Computed values

According to rev-vdW-DF2//r2SCAN+rVV10, TMA/Cu2O(111) (clean surface) (coverage 0.81 per nm², reacted: split into AlCH3 (on O), CH3 (on O) and CuCH3O (with CuO from the surface, unbound), 2 Al-C bonds opened) (remark: not checked against measurements; counts from the monomer, though the vapour can be largely dimers; other products may be lower) has a reaction energy for chemisorption from the gas, with reaction at the surface (negative = exothermic) of -3.88 eV.
According to HSE06-D3//r2SCAN+rVV10, C2H2/a-Al2O3 with 7.2 surface OH groups per nm² (coverage 0.90 per nm², reacted: C2H3O (with OH from the surface, on Al)) (remark: not checked against measurements; one small patch, and a learned potential made the glass; the surface is metastable, as it has a lower form; other products may be lower) has a reaction energy for chemisorption from the gas, with reaction at the surface (negative = exothermic) of -0.87 eV.
According to vdW-DF2, acetic acid adsorbed on Ir(111), with a quarter layer of O in fcc hollows (2×2) (coverage 0.98 per nm², reacted: split into C2H3O (on Ir and O) and OH (on Ir), 1 C-O bond opened) (remark: not checked against measurements; other products may be lower) has a reaction energy for chemisorption from the gas, with reaction at the surface (negative = exothermic) of -0.76 eV.
According to RPBE-D3//r2SCAN+rVV10, SiCl4 adsorbed on a clean amorphous HfO2 surface (coverage 0.84 per nm², reacted: split into SiCl2 (on O) and 2 × Cl (on Hf), 2 Si-Cl bonds opened) (remark: not checked against measurements; one small patch, and a learned potential made the glass; other products may be lower) has a reaction energy for chemisorption from the gas, with reaction at the surface (negative = exothermic) of -2.38 eV.
At the r2SCAN+rVV10 level, atomic F adsorbed on diamond(100)-(2×1), with one H on each dimer atom (coverage 0.99 per nm², reacted: HF (with H from the surface, unbound)) (remark: not checked against measurements) shows a reaction energy for chemisorption from the gas, with reaction at the surface (negative = exothermic) of -1.93 eV and a reactive adsorption energy (against half a free F2 molecule) of -1.07 eV.
According to vdW-DF2, SiHCl3 adsorbed on bare NiAl(110) (coverage 1.08 per nm², reacted: split into SiHCl2 (on Ni) and Cl (on Al and Ni), 1 Si-Cl bond opened) (remark: the same calculation in r2SCAN+rVV10 missed its lab check; other products may be lower) has a reaction energy for chemisorption from the gas, with reaction at the surface (negative = exothermic) of -0.66 eV.
According to r2SCAN+rVV10, HF adsorbed on bare IrO2(110) (coverage 0.83 per nm², reacted: split into F (on Ir) and H (on O), 1 F-H bond opened) (remark: this method missed its lab check; the thin slab distorts) has a reaction energy for chemisorption from the gas, with reaction at the surface (negative = exothermic) of -2.40 eV.
According to RPBE-D3//r2SCAN+rVV10, Ta(NtBu)(NEt2)3 adsorbed on bare monoclinic ZrO2(-111) (coverage 0.56 per nm², reacted: split into TaC12H29N3 (on O and Zr) and C4H10N (on Zr), 1 Ta-N bond opened) (remark: not checked against measurements; other products may be lower) has a reaction energy for chemisorption from the gas, with reaction at the surface (negative = exothermic) of -2.43 eV.